LiFe3N (#221) by DFT-r2SCAN -> crystal density 5.59 g/cm3, signed distance to the hull of all other phases (positive above) 248 meV atom⁻¹, E_coh 4.09 eV per atom, electronic DOS g(EF) 0.75 per eV per atom
ThOs2B2 (#139) by DFT-r2SCAN -> volume per atom 15.4 Å^3/atom
Sm2Pt2Sb (P4/mbm) by DFT-PBE (remark: 4f moments left out) -> net magnetic moment μ 0.00 μB/atom
CsRbI2 (#123) by DFT-r2SCAN -> net magnetic moment μ 0.00 μB/atom
C2NS2Cl3 (P-1) by r2SCAN+D4 -> heat of formation -0.03 eV per atom
CuBeP (#216) by DFT-r2SCAN -> compression modulus 123 GPa
Na2AgI4 (#8) by r2SCAN+rVV10 -> calculated smallest direct gap 2.11 eV
Cs6HgBiF2 (#225) by DFT-PBEsol -> heat of formation -1.21 eV per atom